1. single-silanol-terminated (101) surface of α-cristobalite SiO2 with a hydroxyl density of 4.9 nm⁻², etch step (*O)3SiF + MeOH(g) → (*O)2SiF(OCH3) + *OH (MeOH breaking the Si-O back bond), periodic slab with a lateral area of 1.63 nm²: transition-state theory on HSE06-D3(BJ)//r2SCAN+rVV10 with a CCSD(T) cluster correction (remark: r2SCAN+rVV10 missed its lab check on barriers; a higher saddle may lie on the way) log₁₀ of the barrier-crossing rate (s⁻¹ per free site) from the gas phase at 250 °C and 1 Torr -8.3, log₁₀ of the barrier-crossing rate (s⁻¹ per free site) from the gas phase at 600 °C and 1 Torr -4.2, log10(k/s⁻¹) for barrier crossing from the adsorbed state at 25 °C -15.6, log10(k/s⁻¹) for barrier crossing from the adsorbed state at 250 °C -3.7, log10(k/s⁻¹) for barrier crossing from the adsorbed state at 600 °C 2.6
2. H-terminated 4H-SiC(0001) (one H per surface Si atom), etch step (*C)3SiF + HF(g) → (*C)2SiF2 + *CH (HF breaking the Si-C back bond), periodic slab with a lateral area of 0.98 nm²: transition-state theory on HSE06-D3(BJ)//r2SCAN+rVV10 with a ωB97M-V cluster correction (remark: r2SCAN+rVV10 missed its lab check on barriers; on the hexagonally stacked one of this polytype's two terraces) log₁₀ of the barrier-crossing rate (s⁻¹ per free site) from the gas phase at 25 °C and 1 Torr -37.7, log₁₀ of the barrier-crossing rate (s⁻¹ per free site) from the gas phase at 250 °C and 1 Torr -20.5, log₁₀ of the barrier-crossing rate (s⁻¹ per free site) from the gas phase at 600 °C and 1 Torr -11.3, log10(k/s⁻¹) for barrier crossing from the adsorbed state at 25 °C -32.1, log10(k/s⁻¹) for barrier crossing from the adsorbed state at 250 °C -13.5